When P42/nmc tetragonal ZrO2, Ga on 12.5% of cation sites, compensating O vacancies on 3.12% of O sites (clamped to the polar phase's (111) plane at +2% biaxial strain, in its own lowest orientation, one quasi-random Zr28Ga4O62 cell) is calculated with r²SCAN (remark: the same calculation in r2SCAN+rVV10 missed its lab check; the tetragonal cell is distorted, and is tetragonal only on average), the ⟨ε^S⟩, static relative permittivity is 33.5, the clamped static out-of-plane κ for a fourfold axis about 55° to the film normal is 39.5, the lowest principal low-frequency permittivity at constant strain, electronic plus ionic is 21.7, the intermediate principal component of the static permittivity tensor (clamped) is 34.4 and the maximum principal value of the clamped static dielectric tensor (constant strain) is 44.5.
When polar orthorhombic (Pca21) HfO2 with Ce on 6.25% of the cation sites ((001) film at 0% biaxial strain, one quasi-random Hf30Ce2O64 cell) is calculated with r²SCAN (remark: not checked against measurements), the ⟨ε^S⟩, static relative permittivity is 22.9, the ε⊥ (static, normal to the film plane, fixed strain) is 23.6, the mean electronic dielectric constant is 4.86, the low-frequency dielectric constant along [100], the long axis, at constant strain is 20.2, the εb at fixed strain (static) is 24.8 and the static dielectric constant along the polar c axis at fixed strain is 23.6.
We ran GGA-PBEsol on the polar Pca2₁ phase of Hf0.5Zr0.5O2 with 3.12 cat.% Ca and compensating vacancies on 1.56% of O sites ((001) film at +3% biaxial strain, one quasi-random Zr16Hf15CaO63 cell) (remark: not checked against measurements) and found that its ⟨ε^S⟩, static relative permittivity is 29.0, its ε⊥ (static, normal to the film plane, fixed strain) is 29.9, its mean electronic dielectric constant is 5.24, its low-frequency dielectric constant along [100], the long axis, at constant strain is 23.0, its εb at fixed strain (static) is 34.0 and its static dielectric constant along the polar c axis at fixed strain is 29.9.
When rock-salt MgO with 1 Be for Mg in 16 formula units ((111) film clamped to the lattice of TiN, space group Cm, pseudocubic axes a ≤ b ≤ c, single domain at 0 K and fixed strain) is calculated with DFT-LDA (remark: the same calculation in r2SCAN+rVV10 missed its lab check; r2SCAN+rVV10 misses the rise in permittivity seen in real (Be,Mg)O films), the isotropic average of the static dielectric tensor is 10.1, the static dielectric constant εs normal to the film plane is 9.91, the total (electronic + ionic) dielectric constant along a is 10.0, the b-axis static dielectric constant is 10.1 and the static permittivity parallel to the c axis is 10.1.
We ran DFT-LDA on polar orthorhombic (Pca21) ZrO2 with Ti on 18.8% of the cation sites (stress-free, one quasi-random Zr26Ti6O64 cell) and found that its ⟨ε^S⟩, static relative permittivity is 30.1, its low-frequency dielectric constant along [100], the long axis, at constant strain is 25.6, its εb at fixed strain (static) is 33.7 and its static dielectric constant along the polar c axis at fixed strain is 31.0.
We ran DFT-LDA on the polar Pca2₁ phase of ZrO2 with 6.25 cat.% Sr and compensating vacancies on 3.12% of O sites ((111) film at 0% biaxial strain, one quasi-random Zr30Sr2O62 cell) (remark: not checked against measurements) and found that its ⟨ε^S⟩, static relative permittivity is 25.2, its ε⊥ (static, normal to the film plane, fixed strain) is 26.4, its mean electronic dielectric constant is 5.35, its low-frequency dielectric constant along [100], the long axis, at constant strain is 21.7, its εb at fixed strain (static) is 25.5 and its static dielectric constant along the polar c axis at fixed strain is 28.4.
When the polar Pca2₁ phase of Hf0.25Zr0.75O2 with 3.12 cat.% Sr and compensating vacancies on 1.56% of O sites (stress-free, one quasi-random Zr24Hf7SrO63 cell) is calculated with r²SCAN, the ⟨ε^S⟩, static relative permittivity is 25.1, the low-frequency dielectric constant along [100], the long axis, at constant strain is 21.5, the εb at fixed strain (static) is 26.5 and the static dielectric constant along the polar c axis at fixed strain is 27.1.
When Al,Si-codoped t-ZrO2 (P42/nmc) with 12.5% Al and 6.25% Si on the cation sublattice and 3.12% of O sites vacant for charge compensation (stress-free, one quasi-random Zr26Al4Si2O62 cell) is calculated with GGA-PBEsol (remark: the same calculation in r2SCAN+rVV10 missed its lab check), the ⟨ε^S⟩, static relative permittivity is 32.1, the lowest principal low-frequency permittivity at constant strain, electronic plus ionic is 21.2, the intermediate principal component of the static permittivity tensor (clamped) is 36.9 and the maximum principal value of the clamped static dielectric tensor (constant strain) is 38.2.